Simulation summary

rev-vdW-DF2 gives WO2Br2 [Pmma] a V/N of 25 Å^3/atom.
revPBE predicts that ScAlN2 [P4/mmm] (biaxially strained by +1.2% in the (100) plane) has a V/N of 10 Å^3/atom.